Sc5TiN6 in C2/m by RPBE → RPBE ΔE_ads(*N) 0.79 eV
beta-yttrium trifluoride, (010) slab by r2SCAN meta-GGA → surface energy σ 0.65 J/m^2
monoclinic Hf24BAs48 in Pm, spin polarization neglected by r2SCAN meta-GGA → volume 18.6 Å^3/atom
Ba3Si6O9N4 in P3 by HSE06 hybrid DFT → calculated direct band gap 6.29 eV, calculated electronic band gap E_g with SOC included 6.01 eV, calculated density 4.17 g cm⁻³, energy above the lowest-energy combination of other phases -12 meV atom⁻¹
rhombohedral Hf5CN4 in R-3m, interstitial Cl by r2SCAN meta-GGA → Δμ_tot of the cell upon incorporation of a single Cl atom 0.00 μ_B
Y5Hf3N8 in R-3m, neutral N vacancy by r2SCAN meta-GGA → total magnetic moment change ΔM upon vacancy formation 0.00 μ_B
orthorhombic Ba3Sb2O in Pbam, (010) slab by r2SCAN+rVV10 → ionization potential 1.84 eV
tetragonal CdZnPb2Sb4 in I-4 by r2SCAN+rVV10 → bulk elastic modulus 43 GPa